Computed values

When SnRhCa₂O₆ [#14] is calculated with r2SCAN meta-GGA, the E_above_hull is 51 meV atom⁻¹, the crystal binding energy relative to isolated atoms is 5.15 eV per atom, the theoretical density is 5.57 g/cm³ and the DFT+SOC formation energy is -2.158 eV per atom.
We ran r2SCAN meta-GGA on InPdTeO₆ [#102] and found that its electric field gradient Vzz at In is 5.22 ×10²¹ V/m², its electric field gradient asymmetry η at the indium nucleus is 0.40, its abs(CQ) for In is 97.4 MHz, its highest In NQR frequency is 16.0 MHz, its electric field gradient Vzz at Te is -2.91 ×10²¹ V/m² and its electric field gradient asymmetry η at the tellurium nucleus is 0.33.
When Y5Al2Bi [I4/mcm] is calculated with r2SCAN meta-GGA, the nearest-neighbour bond length d(Y–Al) is 3.02 Å and the nearest-neighbour bond length d(Y–Bi) is 3.25 Å.
When Ca5AgAu4 [P4/mmm] is calculated with r2SCAN meta-GGA, the average imaginary part of the interband relative permittivity (800–2500 nm) is 2.9.
When Ta₂Se₉ [#2] is calculated with r²SCAN+rVV10, the 44 component of the elastic stiffness tensor in Voigt notation is 18.2 GPa, the 55 component of the elastic stiffness tensor in Voigt notation is 14.1 GPa, the 66 component of the elastic stiffness tensor in Voigt notation is 14.4 GPa, the 14 component of the elastic stiffness tensor in Voigt notation is 4.7 GPa, the 15 component of the elastic stiffness tensor in Voigt notation is 10.3 GPa and the 16 component of the elastic stiffness tensor in Voigt notation is 8.1 GPa.
We ran r2SCAN meta-GGA on rynersonite (calcium metatantalate) and found that its slope of Eg versus pressure is 28.2 meV/GPa, its calculated V(dE_g/dV) is -3.95 eV, its calculated volume deformation potential of the minimum direct band gap is -3.86 eV and its inverse volume compressibility is 140 GPa.
We ran r2SCAN meta-GGA on PtCeSi [#109] and found that its N(EF) is 1.01 per eV per atom.
We ran r2SCAN meta-GGA on Zn₃Au₄ [#148] and found that its imaginary dielectric function ε2 (interband only) at 0.5 eV is 111, its imaginary dielectric function ε2 (interband only) at 0.75 eV is 40, its imaginary dielectric function ε2 (interband only) at 1 eV is 16, its imaginary dielectric function ε2 (interband only) at 1.25 eV is 8.8, its imaginary dielectric function ε2 (interband only) at 1.5 eV is 5.5 and its imaginary dielectric function ε2 (interband only) at 2 eV is 6.7.
When La2Cu3GaAl4 [P-4m2] is calculated with r2SCAN meta-GGA, the imaginary dielectric function ε2 (interband only) at 3 eV is 12 and the imaginary dielectric function ε2 (interband only) at 5 eV is 9.4.
When PaCsSe₂Cl [#11] is calculated with r²SCAN+rVV10, the average Bader volume of Cs is 38.0 Å³, the average Bader volume of Pa is 21.4 Å³, the average Bader volume of Se is 38.3 Å³ and the average Bader volume of Cl is 36.6 Å³.
We ran r2SCAN meta-GGA on ZnPt₂Co [#65] and found that its N(EF) is 0.42 per eV per atom.
We ran r2SCAN meta-GGA on Ir₄MnTi₅ [#123] and found that its real permittivity ε′ at 633 nm is 14 and its imaginary part of the dielectric function at 633 nm is 29.
We ran r²SCAN+rVV10 on C₂₈H₂₀Br₂HgN₈O₂ [#2] and found that its nearest-neighbour bond length d(Hg–Br) is 2.63 Å.
We ran r2SCAN meta-GGA on Zn₂NiZr [#63] and found that its elastic shear modulus is 45.0 GPa, its elastic modulus (E) is 121 GPa, its Poisson ratio is 0.35, its theoretical density is 7.75 g/cm³, its inverse volume compressibility is 133 GPa and its elastic anisotropy (universal index) is 2.0.
When GaCoDy₃S₇ [#173] is calculated with r2SCAN meta-GGA, the splitting between the top valence band and the next same-spin band is 0.00 eV.
When Y₈Ge₃Te₄S [#166] is calculated with r²SCAN+rVV10, the n(Y 4d) per atom summed over filled states is 2.0, the barycentre of the filled part of the Y 4d band referenced to the Fermi energy is -3.10 eV, the n(Ge 4s) per atom summed over filled states is 1.3, the barycentre of the filled part of the Ge 4s band referenced to the Fermi energy is -8.40 eV, the n(Ge 4p) per atom summed over filled states is 3.3 and the barycentre of the filled part of the Ge 4p band referenced to the Fermi energy is -1.95 eV.
When Mn3Ni12Ge [P4/mmm] is calculated with r2SCAN meta-GGA, the average Bader volume of Mn is 10.1 Å³, the average Bader volume of Ni is 11.3 Å³ and the average Bader volume of Ge is 12.4 Å³.
We ran r2SCAN meta-GGA on GaZn₂PdLa [#44] and found that its spectral width of the indefinite-permittivity range is 0.00 eV and its average imaginary part of the interband relative permittivity (800–2500 nm) is 46.
We ran HSE06 hybrid DFT on ThTl₃F₇ [#63] and found that its calculated E_gap is 4.1 eV.
We ran r2SCAN meta-GGA on VFeCoZn [F-43m] and found that its real permittivity ε′ at 633 nm is 8.1 and its imaginary part of the dielectric function at 633 nm is 27.
We ran r²SCAN+rVV10 shifted to the HSE06 gap on CuK₅PoO₂ [#123] and found that its calculated absorption onset relative to the band gap is 0.53 eV, its direct absorption onset at α = 10 μm⁻¹ is 3.95 eV, its optical absorption coefficient for vertical transitions at a wavelength of 589 nm is 0.00 per μm and its maximum theoretical PV efficiency for a 0.5-micrometer-thick absorber (direct absorption only) is 5.9 %.
We ran r²SCAN+rVV10 on SbCl₄F [#82] and found that its E_above_hull is 0.0 meV atom⁻¹, its crystal binding energy relative to isolated atoms is 2.72 eV per atom, its theoretical density is 2.96 g/cm³ and its DFT+SOC formation energy is -1.226 eV per atom.
We ran r2SCAN meta-GGA on Sn₂RuLa₆ [#189] and found that its ΔHf is -0.6 eV per atom.
When SnPt₂Y [#194] is calculated with r2SCAN meta-GGA, the 11 component of the elastic stiffness tensor in Voigt notation is 231 GPa, the 12 component of the elastic stiffness tensor in Voigt notation is 131 GPa, the 13 component of the elastic stiffness tensor in Voigt notation is 91.1 GPa, the 33 component of the elastic stiffness tensor in Voigt notation is 196 GPa and the 44 component of the elastic stiffness tensor in Voigt notation is 53.8 GPa.